DFT results

When the (10-12) surface of ErZnAl (P63/mmc) (ending in ZnAl over 2 Er) is calculated with r²SCAN, the tensile surface stress τ averaged over in-plane directions is 0.6 N/m.
When the (100) surface of β-TeO2 (Pbca) (ending in half a plane of Te over half a plane of O, half a plane of O, half a plane of O, half a plane of O, half a plane of Te and Te) is calculated with r²SCAN+rVV10, the tensile surface stress τ averaged over in-plane directions is 0.0 N/m.
We ran r²SCAN on the (110) face of cubic ZnY3N (Pm-3m, No. 221) (half a layer of Y termination above YZnN) and found that its tensile surface stress τ averaged over in-plane directions is 1.9 N/m.
When the (001) surface of tetragonal ZrOS (P4/nmm) (ending in S over Zr) is calculated with r²SCAN, the tensile surface stress τ averaged over in-plane directions is 5.1 N/m.
We ran r²SCAN on the (010) surface of Ba2Pd5In4 (Fmmm) (ending in half a plane of Ba2Pd over 2 In) and found that its tensile surface stress τ averaged over in-plane directions is 1.0 N/m.
When the (011) face of orthorhombic Sc5SbS4 (Immm, No. 71) (half a layer of Sc termination above S, Sc, S and Sc) is calculated with r²SCAN, the tensile surface stress τ averaged over in-plane directions is -0.5 N/m.
We ran r²SCAN+rVV10 on the (100) face of monoclinic trizinc diantimonide (C2/m, No. 12) (Zn termination above Sb) and found that its tensile surface stress τ averaged over in-plane directions is -0.4 N/m.
We ran r²SCAN on the (010) surface of Pd4Ge (Cmmm) (ending in 2 Pd over Ge) and found that its tensile surface stress τ averaged over in-plane directions is 1.9 N/m.
When the (001) face of monoclinic CuAg2P4O12 (C2/c, No. 15) (O termination above O and P) is calculated with r²SCAN, the tensile surface stress τ averaged over in-plane directions is 0.4 N/m.
We ran r²SCAN on the (010) face of orthorhombic Ge4Se3S (Pmn2_1, No. 31) (Ge2SeS termination above Ge2Se2) and found that its tensile surface stress τ averaged over in-plane directions is 0.6 N/m.
When the (331) face of beta-palladium hydride (half a layer of H termination above Pd) is calculated with r²SCAN, the tensile surface stress τ averaged over in-plane directions is 1.1 N/m.
When the (100) face of triclinic AgAs2F12 (P-1, No. 2) (F termination above 2 F) is calculated with r²SCAN+rVV10, the tensile surface stress τ averaged over in-plane directions is 0.2 N/m.
We ran r²SCAN on the (131) face of orthorhombic Rh2Nb (Cmmm, No. 65) (Nb termination above 4 Rh) and found that its tensile surface stress τ averaged over in-plane directions is 2.5 N/m.
We ran r²SCAN+rVV10 on the (100) face of monoclinic Nb3Cs2O5Cl7 (C2/c, No. 15) (Cs termination above 3 Cl) and found that its tensile surface stress τ averaged over in-plane directions is -0.1 N/m.
We ran r²SCAN+rVV10 on the (100) face of clausthalite (lead selenide) (PbSe termination above PbSe) and found that its tensile surface stress τ averaged over in-plane directions is 0.1 N/m.
When the (110) face of tetragonal Ga3Co4Ge (P4/mmm, No. 123) (Ga3Co4Ge termination above Ga3Co4Ge) is calculated with r²SCAN, the tensile surface stress τ averaged over in-plane directions is 3.8 N/m.